DFT results

Within HISS, iron on the indium site (Fe_In) (site 1 of 8) in In4P3As (#6) (1 in 16) is found to have a calculated gap between filled and empty levels of 0.929 eV, a net spin moment of the cell of 5 μB and a largest spin moment on one atom of 3.881 μB. Within DD-RSH-CAM, gallium on the nickel site (Ga_Ni) in H2NiC2N4 (#58) (1 in 4) is found to have a calculated gap between filled and empty levels of 3.001 eV, a net spin moment of the cell of 5 μB and a largest spin moment on one atom of 1.832 μB.